An O atom (bonded to 4 Zn; 3.66 Å from the defect) at interstitial H (charge -1; as a hydroxyl; nearest metals Zn at 2.3 Å, Ga at 2.3 Å, In at 2.6 Å, In at 2.8 Å and In at 2.8 Å) in low-density amorphous InGaZnO4 (4.75 g/cm³) was studied in r2SCAN (remark: not checked against measurements; a learned potential made the glass; it may ionize in a larger cell; metals trap two of the electrons, and in HSE06 such forms are almost never as stable as charge +1; includes a lasting rearrangement of the glass; without the cell's charged background, about 0.2 eV higher per unit of positive charge; with the core hole its sign may differ), where its initial-state O 1s binding-energy shift (relative to its element's mean in the defect-free film) equals -0.05 eV and its initial-state O 1s binding-energy shift (relative to the same atom without the defect) equals 0.01 eV.